DFT results

reaction Mo((CH3)3CN)2(N(CH3)2)2(g) + NH3(g) → Mo(s) + 5 CH3NCH2(g) + 2 CH4(g); RPBE//rev-vdW-DF2 (remark: this method missed its lab check, putting depositions too far uphill); reaction energy (electronic): 3.61 eV; reaction Gibbs energy at 200 °C with all gaseous species at partial pressures of 1 bar: -0.66 eV; reaction Gibbs energy at 300 °C with all gaseous species at partial pressures of 1 bar: -1.45 eV; reaction Gibbs energy at 400 °C with all gaseous species at partial pressures of 1 bar: -2.22 eV
amorphous InGaZnO4 of low density (5.53 g/cm³), In atom (bonded to 5 O and 1 H; to 6 O without the defect; 1.96 Å from the defect) at an O vacancy holding one H (charge +1; as H on metal; the missing O was bonded to 2 In and 1 Zn; nearest metals In at 2.1 Å, In at 2.1 Å, Zn at 2.7 Å, Zn at 3.6 Å and Zn at 3.6 Å); LAK on r2SCAN geometries (remark: such values missed their lab check, which had only other elements; a learned potential made the glass); ¹¹⁵In quadrupole coupling C_Q (eQV_zz/h): -115 MHz